With r²SCAN+U, we obtain for Ca2Fe3O8 in P-1 a density ρ of 3.97 g/cm^3 and an energy above the convex hull of competing phases of 40 meV per atom. Calculations on MoNi₂P₃ in #187 with r2SCAN meta-GGA yield a density ρ of 6.50 g/cm^3, an energy above the convex hull of competing phases of 34 meV per atom, an E_coh per atom of 4.73 eV/atom and a density of states at the Fermi level of 0.35 per eV per atom. Calculations on Mn₂CrTaO₆ in #146 with r²SCAN+U yield a density ρ of 6.66 g/cm^3. With r2SCAN meta-GGA, we obtain for ScRhBi in #190 a density ρ of 9.78 g/cm^3, an energy above the convex hull of competing phases of 83 meV per atom, an E_coh per atom of 4.63 eV/atom and a density of states at the Fermi level of 0.63 per eV per atom. With r2SCAN meta-GGA, we obtain for K₂RuSbO₆ in #148 a density ρ of 4.40 g/cm^3 and an E_coh per atom of 4.35 eV/atom. With r²SCAN+rVV10, we obtain for CsBaAu₃ in #221 a density ρ of 6.38 g/cm^3, an energy above the convex hull of competing phases of 492 meV per atom and an E_coh per atom of 2.99 eV/atom. With r²SCAN+D3, we obtain for CaF₂·4H₂O in #1 a density ρ of 1.84 g/cm^3. With r2SCAN meta-GGA, we obtain for B2CSe in I-42d a density ρ of 4.75 g/cm^3, an energy above the convex hull of competing phases of 211 meV per atom and an E_coh per atom of 5.58 eV/atom.